DFT results

Q: What does rev-vdW-DF2//r²SCAN+rVV10 give for the reaction Sn-O-H* + HfCl4 → Sn-O-HfCl3* + HCl (next cycle's ligand exchange; following O-H* + SnCl4 → O-SnCl3* + HCl and then O-SnCl3* + H2O → O-SnCl2(OH)* + HCl and then O-SnCl2(OH)* + H2O → O-SnCl(OH)2* + HCl and then O-SnCl(OH)2* + H2O → O-Sn(OH)3* + HCl; the grafted Sn is bonded to one O and one OH of the surface) on α-cristobalite SiO2(101) surface with a single-silanol density of 4.9 nm⁻² (in-plane supercell area 1.63 nm²) (remark: r2SCAN+rVV10 missed its lab check on barriers; a lower path may exist)?
A: The activation barrier relative to the adsorbed state is 0.99 eV, the transition state energy with respect to the isolated reactants is -0.55 eV, the activation energy of the reverse reaction starting from the adsorbed products is 0.00 eV and the overall activation energy, largest rise from any state to a later one, with desorption included is 1.34 eV.

Task: estimate the rev-vdW-DF2//r²SCAN+rVV10 result for the reaction O-H* + HfCl4 → O-HfCl3* + HCl on amorphous HfO2 with 6.7 OH per nm² (1.19 nm² cell) (remark: r2SCAN+rVV10 missed its lab check on barriers; one patch of a glass that a learned potential made).
Answer: activation energy from the adsorbed state 1.05 eV and TS energy relative to separated reactants -1.31 eV

Q: What does r²SCAN+rVV10 give for the reaction SiH4(g) → SiH3* + H* (dissociative adsorption; SiH3 goes to the Ge atom and H to the Si atom) at the two atoms of one dimer (bare Si and bare Ge) on clean Si(001)-(2×1) (in-plane supercell area 2.36 nm²) (remark: this method missed its lab check on barriers)?
A: The activation barrier relative to the adsorbed state is 0.38 eV, the transition state energy with respect to the isolated reactants is -0.11 eV, the Ea,rev is 1.86 eV and the max(Ej − Ei) over all states i and later states j of the reaction path is 0.38 eV.

Task: estimate the RPBE//r²SCAN+rVV10 result for the reaction GeH4(g) → GeH3* + H* (dissociative adsorption) at the two atoms of one dimer (bare Si and bare Si) on clean Si(001)-(2×1) (in-plane supercell area 2.36 nm²) (remark: r2SCAN+rVV10 missed its lab check on barriers).
Answer: activation barrier relative to the adsorbed state 0.34 eV, transition state energy with respect to the isolated reactants 0.30 eV and Ea,rev 2.07 eV

Q: What does optB88-vdW//r²SCAN+rVV10 give for the reaction NH2* + PhCOOH → C7H5O2* + NH3 (PhCOOH = benzoic acid) on a-Si3N4 with 4.3 NH2/nm² and 4.3 NH/nm² (in-plane cell area 1.16 nm²) (remark: r2SCAN+rVV10 missed its lab check on barriers; its edge-sharing tetrahedra may be unusually reactive; one patch of a glass that a learned potential made; the slab has a lower form)?
A: The activation energy from the adsorbed state is 0.86 eV and the TS energy relative to separated reactants is -0.41 eV.

Q: What does optB88-vdW//r²SCAN+rVV10 give for the reaction SiMe3Cl → SiC3H9* + Cl* (SiMe3Cl = chlorotrimethylsilane) on a-Al2O3 (7.2 OH/nm²) (in-plane cell area 1.11 nm²) (remark: r2SCAN+rVV10 missed its lab check on barriers; one patch of a glass that a learned potential made; the slab has a lower form)?
A: The activation energy from the adsorbed state is 0.79 eV and the TS energy relative to separated reactants is -0.06 eV.

Task: estimate the RPBE//r²SCAN+rVV10 result for the etch step *AlCl2 + *Cl → AlCl3(g) (the Al is an adatom, and takes Cl from the terrace) on NiAl(110) with 1.1 Cl per nm² on the terrace (0.92 nm² slab cell) (remark: not checked against measurements; a higher saddle may lie on the way).
Answer: activation energy 0.13 eV, Ea,rev (from the adsorbed products) 0.19 eV and overall energy barrier, desorption included (largest energy rise from any state to any later state) 0.42 eV

Task: estimate the RPBE//r²SCAN+rVV10 result for the etch step CF4(g) → CF3 (on 1 O) + F (on 1 Ti) (CF4 breaking its C-F bond) on pristine anatase TiO2(101) (1.16 nm² slab cell) (remark: not checked against measurements).
Answer: activation barrier relative to the adsorbed state 2.54 eV, TS energy relative to separated reactants 2.71 eV, reverse reaction barrier 3.12 eV and largest cumulative energy rise between any state and a later one on the reaction pathway 2.71 eV

Q: What does RPBE//r²SCAN+rVV10 give for the etch step (*C)3Si(OH) + HCl(g) → (*C)3SiCl + H2O(g) (HCl replacing OH) on 4H-SiC(0001), with one OH on each top Si atom (0.98 nm² cell) (remark: r2SCAN+rVV10 missed its lab check on barriers; on the hexagonally stacked one of this polytype's two terraces; the saddle may be that of another motion)?
A: The activation barrier relative to the adsorbed reactants is 2.36 eV, the barrier height relative to the separated reactants is 2.37 eV and the reverse barrier height measured from the adsorbed product state is 1.96 eV.

Task: estimate the rev-vdW-DF2//r²SCAN+rVV10 result for the reaction Mo(NMe2)4 → Mo(NMe2)3* + NMe2* (Mo(NMe2)4 = tetrakis(dimethylamido)molybdenum) on bare W(110) (1.13 nm² cell) (remark: r2SCAN+rVV10 missed its lab check on barriers; a higher saddle may lie on the way; a lower, reacted state exists; other bonds change too; the adsorbed molecule has a nearly broken bond).
Answer: activation energy from the adsorbed state 0.05 eV

Task: estimate the r²SCAN+rVV10 result for the reaction C4H9O2* + H2O → C4H10O2 + OH* at a full inhibitor layer of butanal (bound by butanal + H* → C4H9O*; 3.0 per nm²) on hydroxylated m-ZrO2(-111) slab carrying 4.5 bridging OH per nm² (in-plane cell area 1.33 nm²) (remark: this method missed its lab check on layers' densities and losses; a higher saddle may lie on the way).
Answer: activation energy from the adsorbed state 1.29 eV and TS energy relative to separated reactants -0.03 eV

Task: estimate the r²SCAN+rVV10 result for the etch step (*Ge)(*GeH)2GeF + HF(g) + NH3(g) → (*Ge)(*GeH)GeF2 + *GeH2 + NH3(g) (HF breaking the Ge-Ge chain bond, with NH3 as the proton's relay) on slab of Ge(110) whose top-layer atoms are each capped with one H (A_cell = 1.36 nm²) (remark: this method missed its lab check on barriers).
Answer: activation barrier relative to the adsorbed reactants 2.14 eV, barrier height relative to the separated reactants 1.11 eV and reverse barrier height measured from the adsorbed product state 0.98 eV

Q: What does rev-vdW-DF2//r²SCAN+rVV10 give for the reaction Zn(C2H5)2(g) + H* → ZnC2H5* + C2H6(g) (exchange with a surface group; the molecule's C atom bonds to the surface group's H atom, and the rest of the molecule stays on the surface) at a surface P atom on InP(001)-(2×2), H-covered (dimers with one H each, 1.39 nm² simulation cell) (remark: not checked against measurements)?
A: The activation barrier relative to the adsorbed state is 0.94 eV, the transition state energy with respect to the isolated reactants is 0.33 eV, the activation energy of the reverse reaction starting from the adsorbed products is 1.81 eV and the overall activation energy, largest rise from any state to a later one, with desorption included is 0.94 eV.

Task: estimate the ωB97M-V//r²SCAN+rVV10 result for the reaction Ru(C6H6)(chd) → Ru(C6H6)* + chd (Ru(C6H6)(chd) = (benzene)(1,3-cyclohexadiene)ruthenium) on a-Ta2O5 (4.7 OH/nm²) (in-plane cell area 1.27 nm²) (remark: r2SCAN+rVV10 missed its lab check on barriers; a lower path may exist; one patch of a glass that a learned potential made; the saddle may be that of another motion; the slab has a lower form).
Answer: activation energy from the adsorbed state 2.45 eV and TS energy relative to separated reactants 1.08 eV

Q: What does r²SCAN+rVV10 give for the reaction ZrCl4 → ZrCl3* + Cl* (dissociative adsorption) on bare TiN(100) facet (in-plane supercell area 1.16 nm²) (remark: this method missed its lab check on barriers)?
A: The activation barrier relative to the adsorbed state is 1.49 eV, the transition state energy with respect to the isolated reactants is -2.37 eV and the Ea,rev is 0.07 eV.

Task: estimate the PBE0-D3(BJ) on r²SCAN+rVV10 geometries result for the reaction Si-H + HCl → Si-Cl + H2 of one molecule with one Si-H bond in non-crystalline SiCN hydrogenated to 39 at.% H (cell formula Si36N22C28H54) (for the bond with the lowest-energy transition state found) (remark: barely checked against measurements; the glass is a bond-switching model; probably about 0.2 eV too low, to judge by coupled cluster on molecules).
Answer: activation energy relative to the molecule's lowest-energy state next to the bond 0.31 eV